{"formula": "kesterite CZTSe", "sg": "I-4", "case": "iridium dopant on a tin site, 1 of 4 replaced", "xc": "r2SCAN", "lattice parameter a [Å]": 5.674, "c lattice constant [Å]": 11.24, "mean dopant-site bond length (CN = 4) [Å]": 2.398, "ΔV/V (per-atom volumes) [%]": -2.085}
{"formula": "chromium disulfide", "sg": "R3m", "case": "2D sheet, number of layers: 1", "xc": "rVV10", "m_e* [mₑ]": 0.91}
{"formula": "La3Pt3Bi4", "sg": "I-43d", "xc": "rev-vdW-DF2", "N(E) within ~0.4 eV of E_F [states/eV per atom]": 0.809}
{"formula": "(110)-oriented TiRu2Ni3Al4 surface", "sg": "P4mm", "case": "6.3-Å-thick slab", "xc": "HSE12s", "N(E) within ~0.2 eV of E_F [states/eV per atom]": 0.344}
{"formula": "LaCu4P3", "sg": "P4/mmm", "case": "neutral oxygen interstitial defect, cell size N_atoms = 32", "xc": "HISS", "N(E) within ~0.4 eV of E_F [states/eV per atom]": 0.257}
{"formula": "Na2FeBr4", "sg": "Cmmm", "xc": "M11", "theoretical largest E_g near the Fermi energy [eV]": 9.435, "theoretical HOMO-LUMO gap [eV]": 9.435, "maximum atom-resolved spin moment [μ_B]": 3.734}
{"formula": "ordered Cd0.5Hg0.25Zn0.25S", "sg": "P-4m2", "case": "phosphorus dopant on a sulfur site (next to 2 Cd and 2 Hg), 1 of 16 replaced", "xc": "r2SCAN", "theoretical largest E_g near the Fermi energy [eV]": 0.900, "theoretical HOMO-LUMO gap [eV]": 0.000}
{"formula": "ZrNi5Si", "sg": "P4/mmm", "case": "iron dopant on a nickel site (12-fold site), 1 of 20 replaced", "xc": "SOGGA11", "N(E) within ~0.4 eV of E_F [states/eV per atom]": 0.464}
{"formula": "KNa2Au3P2", "sg": "R-3m", "xc": "r2SCAN", "lattice parameter a [Å]": 5.890, "c lattice constant [Å]": 18.71}
{"formula": "TiNb10", "sg": "C2/m", "xc": "HISS", "theoretical bandgap energy [eV]": 0.0}
{"formula": "MgGa2HfO6", "sg": "R3", "case": "neutral antisite magnesium on the gallium sublattice (site 1 of 2), cell size N_atoms = 40", "xc": "PBEsol", "total magnetic moment per cell [μ_B]": 0.999, "maximum atom-resolved spin moment [μ_B]": 0.094}
{"formula": "(001)-oriented Li3Ba2TaN4 surface", "sg": "C2/c", "case": "9.6-Å-thick slab", "xc": "HSE06", "theoretical minimum vertical band gap [eV]": 1.982}
{"formula": "nickel trialuminide", "sg": "Pmmm", "case": "germanium dopant on an aluminum site (next to 10 Al and 2 Ni), 1 of 24 replaced", "xc": "r2SCAN", "lattice parameter a [Å]": 2.759, "b lattice parameter [Å]": 3.584, "c lattice constant [Å]": 5.586, "mean dopant-site bond length (CN = 12) [Å]": 2.766, "ΔV/V (per-atom volumes) [%]": 0.300}
{"formula": "Ti2CoGa", "sg": "P4/mmm", "case": "(110) surface, 9.8 Å film", "xc": "WC", "theoretical bandgap energy [eV]": 0.0}
{"formula": "Mg2MnAu9", "sg": "P4/mmm", "case": "neutral vacant gold site (site 1 of 4), pure-element reservoirs, 24-atom supercell", "xc": "PBEsol", "defect formation energy [eV]": 0.9}
{"formula": "monoclinic gallium(III) selenide", "case": "cobalt dopant on a gallium site (site 2 of 2), 1 of 12 replaced", "xc": "r2SCAN", "lattice parameter a [Å]": 6.728, "b lattice parameter [Å]": 11.76, "c lattice constant [Å]": 6.633, "mean dopant-site bond length (CN = 4) [Å]": 2.386, "ΔV/V (per-atom volumes) [%]": -1.030}
{"formula": "CuBO2", "sg": "I-42d", "xc": "r2SCAN", "heat of formation [eV per atom]": -1.6}
{"formula": "TiMo5Al2", "sg": "P-4m2", "case": "neutral antisite aluminum on the titanium sublattice, cell size N_atoms = 32", "xc": "HSE06", "N(E) within ~0.4 eV of E_F [states/eV per atom]": 0.418}
{"formula": "Ta2NbMoSe8", "sg": "P-6m2", "xc": "HLE17", "N(E) within ~0.4 eV of E_F [states/eV per atom]": 0.566}
{"formula": "(100)-oriented Pd8Au3 surface", "sg": "C2/m", "case": "8.5-Å-thick slab", "xc": "r2SCAN", "N(E) within ~0.2 eV of E_F [states/eV per atom]": 1.375}
{"formula": "tantalum nitride", "sg": "P-62m", "case": "chromium dopant on a tantalum site (6-fold site), 5.56% Cr doping", "xc": "PBEsol+DMFT", "remark": "doubtful: the cells may differ in a second way, such as a distortion that only some of them made, so their differences needn't come from the stated change", "maximum long-time d-shell magnetic moment in the paramagnetic phase [μ_B]": 2.645, "max. d-shell μ_inst [μ_B]": 3.060}
{"formula": "(110)-oriented Fe4Pt3Ni surface", "sg": "P4/mmm", "case": "3.8-Å-thick slab", "xc": "PBEsol+SOC", "workfunction [eV]": 5.0}
{"formula": "Hg3Zn4Te7", "sg": "Cm", "case": "aluminum dopant on a zinc site (site 1 of 4), 1 of 12 replaced", "xc": "SevenNet-0 (machine-learned potential)", "substitution energy [eV]": 0.0}
{"formula": "KGaPH", "sg": "P3m1", "case": "As substituting for P, 25% As", "xc": "HISS", "remark": "doubtful: differences from other cells or methods may come from unequal k-meshes, smearings or other settings", "theoretical largest E_g near the Fermi energy [eV]": 3.000, "theoretical HOMO-LUMO gap [eV]": 3.000}
{"formula": "ZrNb2Si2C5", "sg": "P3m1", "case": "boron dopant on a carbon site (next to 4 Nb), 1 of 20 replaced", "xc": "WC", "N(E) within ~0.4 eV of E_F [states/eV per atom]": 0.298}
{"formula": "ZrIrCo4", "sg": "F-43m", "xc": "r2SCAN", "N(E) within ~0.4 eV of E_F [states/eV per atom]": 1.003, "near-E_F spin polarization [%]": -56.28, "maximum atom-resolved spin moment [μ_B]": 1.777}
{"formula": "ordered Mn3Si0.5Ge0.5", "sg": "P4/mmm", "xc": "MACE-MPA-0 (machine-learned potential)", "mixing enthalpy with respect to Fm-3m Mn3Ge and Fm-3m Mn3Si [meV atom⁻¹]": 5.230}
{"formula": "(010)-oriented HfCo6Ga5 surface", "sg": "Cmmm", "case": "6.1-Å-thick slab", "xc": "PET-OMat-S (machine-learned potential)", "specific surface energy [J/m2]": 1.4}
{"formula": "In2Ga3Al2Sb7", "sg": "Imm2", "case": "neutral Sb vacancy (site 3 of 7), 28-atom cell", "xc": "r2SCAN", "mean radial displacement of the defect's first coordination shell (positive outward) [Å]": -0.251, "largest displacement of a host atom [Å]": 1.161}
{"formula": "Ti2Ir6B", "sg": "P4/mmm", "case": "neutral vacant iridium site (13-fold site), cell size N_atoms = 36", "xc": "HSE06", "N(E) within ~0.4 eV of E_F [states/eV per atom]": 0.291}
{"formula": "Y6CuBi2", "sg": "P31m", "case": "neutral antisite bismuth on the yttrium sublattice (11-fold site), cell size N_atoms = 27", "xc": "PBEsol", "remark": "doubtful: two programs disagree under PBEsol", "N(E) within ~0.4 eV of E_F [states/eV per atom]": 1.135, "total magnetic moment per cell [μ_B]": 0.127, "maximum atom-resolved spin moment [μ_B]": 0.009}
{"formula": "FeTi2O5", "sg": "P-1", "xc": "r²SCAN+rVV10", "maximum atom-resolved spin moment [μ_B]": 3.602}